Computed values

Crystal	Symmetry	System	Method	Remark	Result
lanthanum bismuth aluminum oxide (LaBiAl2O6)	P-3m1	-	MACE-MPA-0 (machine-learned potential)	-	stiffness matrix element C11 112.6 GPa; stiffness matrix element C12 171.7 GPa; stiffness matrix element C13 140.2 GPa; stiffness matrix element C33 279.6 GPa; stiffness matrix element C44 106.1 GPa
scandium rhodium hydride (ScRhH6)	R-3m	fixed YRhH6 cell	PET-OMat-S (machine-learned potential)	-	stiffness matrix element C11 98.65 GPa; stiffness matrix element C12 26.59 GPa; stiffness matrix element C13 25.38 GPa; stiffness matrix element C33 113.5 GPa; stiffness matrix element C44 -42.69 GPa
VPbO2	R-3m	-	MACE-MPA-0 (machine-learned potential)	-	stiffness matrix element C11 193.2 GPa; stiffness matrix element C12 152.8 GPa; stiffness matrix element C13 8.04 GPa; stiffness matrix element C33 149.8 GPa; stiffness matrix element C44 -8.42 GPa
rubidium titanium tungsten nitride (Rb2TiWN4)	I-4	fixed K2TiWN4 cell	r2SCAN meta-GGA	-	stiffness matrix element C11 152.4 GPa; stiffness matrix element C12 55.69 GPa; stiffness matrix element C13 64.45 GPa; stiffness matrix element C33 98.86 GPa; stiffness matrix element C44 -113.5 GPa
Zn2InAs2	I4/mmm	-	PET-OMAD-S (machine-learned potential)	-	stiffness matrix element C11 78.30 GPa; stiffness matrix element C12 42.58 GPa; stiffness matrix element C13 40.17 GPa; stiffness matrix element C33 64.93 GPa; stiffness matrix element C44 -1.65 GPa
Cu3AsSe3	R3c	-	SevenNet-l3i5 (machine-learned potential)	-	stiffness matrix element C11 29.55 GPa; stiffness matrix element C12 14.74 GPa; stiffness matrix element C13 -4.27 GPa; stiffness matrix element C33 -3.94 GPa; stiffness matrix element C44 12.40 GPa
CaZnSeTe	R3m	-	PET-MAD-S 1.6 (machine-learned potential)	doubtful: the cell is unstable against strain in DFT	stiffness matrix element C11 45.63 GPa; stiffness matrix element C12 22.18 GPa; stiffness matrix element C13 24.76 GPa; stiffness matrix element C33 85.93 GPa; stiffness matrix element C44 -8.15 GPa
sodium zinc bismuth arsenide (Na2Zn2BiAs)	P-4m2	-	r2SCAN meta-GGA	doubtful: the cell is unstable against strain in DFT	stiffness matrix element C11 60.55 GPa; stiffness matrix element C12 35.31 GPa; stiffness matrix element C13 23.89 GPa; stiffness matrix element C33 73.94 GPa; stiffness matrix element C44 -25.40 GPa
LuSbO4	I41/a	-	MACE-MPA-0 (machine-learned potential)	doubtful: the cell is unstable against strain in DFT	stiffness matrix element C11 291.0 GPa; stiffness matrix element C12 135.8 GPa; stiffness matrix element C13 81.22 GPa; stiffness matrix element C33 234.4 GPa; stiffness matrix element C44 28.88 GPa
palladium tin fluoride (PdSnF6)	R-3m	fixed PdPbF6 cell	DFT (PBEsol)	-	stiffness matrix element C11 24.30 GPa; stiffness matrix element C12 71.84 GPa; stiffness matrix element C13 48.14 GPa; stiffness matrix element C33 132.8 GPa; stiffness matrix element C44 19.17 GPa
titanium iron germanide (TiFe2Ge)	Fm-3m	fixed HfFe2Ge cell	r2SCAN meta-GGA	doubtful: the run may have ended in a false, metastable or unconverged electronic or spin state	stiffness matrix element C11 -16.11 GPa; stiffness matrix element C12 217.9 GPa; stiffness matrix element C44 -2.86 GPa; maximum site-projected spin moment 2.230 Bohr magnetons
CS2	P42/mnm	4 GPa	DFT-LDA	-	stiffness matrix element C11 32.82 GPa; stiffness matrix element C12 35.87 GPa; stiffness matrix element C13 25.10 GPa; stiffness matrix element C33 45.99 GPa; stiffness matrix element C44 11.40 GPa
sodium indium scandium selenide (Na2InScSe4)	I-4	-	PET-OMAD-S+D3(BJ) (machine-learned potential)	doubtful: it relaxed to a cell whose proportions differ from the given one's by over 8%	stiffness matrix element C11 72.11 GPa; stiffness matrix element C12 32.20 GPa; stiffness matrix element C13 21.52 GPa; stiffness matrix element C33 20.01 GPa; stiffness matrix element C44 7.07 GPa
Ti2MoNi intermetallic	P4/mmm	fixed Ti2MoPd cell	HSE06 hybrid DFT	doubtful	stiffness matrix element C11 221.2 GPa; stiffness matrix element C12 111.3 GPa
AgSb2PSe2	I-4m2	-	PET-OMat-S (machine-learned potential)	doubtful: it relaxed to a cell whose proportions differ from the given one's by over 8%	stiffness matrix element C11 62.25 GPa; stiffness matrix element C12 72.23 GPa; stiffness matrix element C13 25.65 GPa; stiffness matrix element C33 22.77 GPa; stiffness matrix element C44 -2.74 GPa
TaPt intermetallic	Pm-3m	fixed TaCo cell	EAM (force field)	-	stiffness matrix element C11 401.2 GPa; stiffness matrix element C12 500.2 GPa; stiffness matrix element C44 122.3 GPa
CuAsN2	I-42d	fixed CuPN2 cell	r2SCAN meta-GGA	-	stiffness matrix element C11 385.4 GPa; stiffness matrix element C12 336.0 GPa; stiffness matrix element C13 317.7 GPa; stiffness matrix element C33 370.7 GPa; stiffness matrix element C44 -14.19 GPa
Ag2InGaSe4	I-4	-	SOGGA	-	stiffness matrix element C11 47.43 GPa; stiffness matrix element C12 41.95 GPa; stiffness matrix element C13 9.34 GPa; stiffness matrix element C33 19.92 GPa; stiffness matrix element C44 -0.79 GPa
KCoC4O4	I-4	-	PET-OMat-S (machine-learned potential)	-	stiffness matrix element C11 19.19 GPa; stiffness matrix element C12 3.19 GPa; stiffness matrix element C13 11.43 GPa; stiffness matrix element C33 20.65 GPa; stiffness matrix element C44 5.94 GPa
zirconium copper antimonide (ZrCu2Sb)	P63/mmc	-	DFT (PBEsol)	doubtful: the cell is unstable against strain in DFT	stiffness matrix element C11 119.8 GPa; stiffness matrix element C12 189.2 GPa; stiffness matrix element C13 73.92 GPa; stiffness matrix element C33 203.3 GPa; stiffness matrix element C44 28.52 GPa
Cu6Pb intermetallic	R-3m	-	GFN1-xTB (tight binding)	doubtful: it relaxed to a cell whose proportions differ from the given one's by over 8%	stiffness matrix element C11 93.50 GPa; stiffness matrix element C12 58.93 GPa; stiffness matrix element C13 51.80 GPa; stiffness matrix element C33 69.22 GPa; stiffness matrix element C44 9.20 GPa
strontium manganese tantalum oxide (Sr2MnTaO6)	Fm-3m	-	r2SCAN meta-GGA	doubtful: the cell is unstable against strain in DFT	stiffness matrix element C11 96.92 GPa; stiffness matrix element C12 211.3 GPa; stiffness matrix element C44 98.17 GPa
magnesium tin zinc oxide (Mg3SnZn3O7)	R3m	-	SevenNet-0 (machine-learned potential)	-	stiffness matrix element C11 103.3 GPa; stiffness matrix element C12 133.8 GPa; stiffness matrix element C13 59.60 GPa; stiffness matrix element C33 186.0 GPa; stiffness matrix element C44 -89.06 GPa
Ta2Co3Ag2 intermetallic	R3m	-	EAM (force field)	-	stiffness matrix element C11 249.8 GPa; stiffness matrix element C12 129.8 GPa; stiffness matrix element C13 92.65 GPa; stiffness matrix element C33 259.0 GPa; stiffness matrix element C44 21.25 GPa
scandium aluminum nitride (ScAl3N4)	R3m	fixed GaAl3N4 cell	DFT (PBEsol)	-	stiffness matrix element C11 360.8 GPa; stiffness matrix element C12 176.3 GPa; stiffness matrix element C13 138.3 GPa; stiffness matrix element C33 449.7 GPa; stiffness matrix element C44 -8.97 GPa
CBrN	I4mm	-	DFT-LDA	-	stiffness matrix element C11 6.43 GPa; stiffness matrix element C12 7.52 GPa; stiffness matrix element C13 1.59 GPa; stiffness matrix element C33 110.4 GPa; stiffness matrix element C44 -1.90 GPa
TaW2Ag intermetallic	Fm-3m	-	DFT (PBEsol)	doubtful: the cell is unstable against strain in DFT	stiffness matrix element C11 206.1 GPa; stiffness matrix element C12 252.5 GPa; stiffness matrix element C44 91.48 GPa
cobalt nickel silicide (Co4NiSi5)	P4/m	-	SevenNet-l3i5 (machine-learned potential)	-	stiffness matrix element C11 18.42 GPa; stiffness matrix element C12 362.7 GPa; stiffness matrix element C13 151.4 GPa; stiffness matrix element C33 339.9 GPa; stiffness matrix element C44 49.26 GPa
MnFe4Co2Pd intermetallic	I4/mmm	-	DFT (PBEsol)	-	stiffness matrix element C11 246.2 GPa; stiffness matrix element C12 182.2 GPa; stiffness matrix element C13 171.1 GPa; stiffness matrix element C33 263.8 GPa; stiffness matrix element C44 129.1 GPa; Poisson's ratio (Hill) 0.327
CsIF6	R-3m	-	SevenNet-0 (machine-learned potential)	-	stiffness matrix element C11 6.23 GPa; stiffness matrix element C12 3.73 GPa; stiffness matrix element C13 1.48 GPa; stiffness matrix element C33 9.32 GPa; stiffness matrix element C44 -0.34 GPa
manganese chromium titanium sulfide (Mn2CrTiS6)	R3	-	SevenNet-0 (machine-learned potential)	not the ground state	stiffness matrix element C11 69.14 GPa; stiffness matrix element C12 81.06 GPa; stiffness matrix element C13 58.62 GPa; stiffness matrix element C33 126.1 GPa; stiffness matrix element C44 40.93 GPa
tungsten vanadium carbide (WV4C5)	P3m1	-	PET-MAD-S 1.6 (machine-learned potential)	-	stiffness matrix element C11 306.4 GPa; stiffness matrix element C12 355.0 GPa; stiffness matrix element C13 86.81 GPa; stiffness matrix element C33 311.4 GPa; stiffness matrix element C44 87.38 GPa